First-principles data

[r2SCAN] Ca3Zn2Al7 in R-3m, rhombohedral: electronic density of states at the Fermi level N(E_F) = 0.35 per eV per atom
[r2SCAN] Mg2Ag3Au2 in C2/m: electronic density of states at the Fermi level N(E_F) = 0.25 per eV per atom
[r2SCAN] CaScMg2Au4 in R-3m, rhombohedral: electronic density of states at the Fermi level N(E_F) = 0.51 per eV per atom
[r2SCAN] Y5Ga2As in I4/mcm, tetragonal: electronic density of states at the Fermi level N(E_F) = 0.65 per eV per atom
[r2SCAN] ScCoBN in P4/nmm, tetragonal: electronic density of states at the Fermi level N(E_F) = 0.25 per eV per atom
[r2SCAN+rVV10] HgH2F3 in P2_1/m, monoclinic: electronic density of states at the Fermi level N(E_F) = 0.034 per eV per atom
[r2SCAN] Pd5Pt4Ga4 in I4/m, tetragonal: electronic density of states at the Fermi level N(E_F) = 0.36 per eV per atom
[r2SCAN] CaAu6Al4 in P-6m2, hexagonal: electronic density of states at the Fermi level N(E_F) = 0.31 per eV per atom
[r2SCAN] Mg2Ru2Sn in P4/mbm, tetragonal: electronic density of states at the Fermi level N(E_F) = 0.56 per eV per atom
[r2SCAN] Ba3ZnGa2 in Cmmm, orthorhombic: electronic density of states at the Fermi level N(E_F) = 0.76 per eV per atom
[r2SCAN] Cu12Sb3AsS16 in Amm2, orthorhombic: electronic density of states at the Fermi level N(E_F) = 0.093 per eV per atom
[r2SCAN] Zr5Al2Te2 in Cmce, orthorhombic: electronic density of states at the Fermi level N(E_F) = 0.42 per eV per atom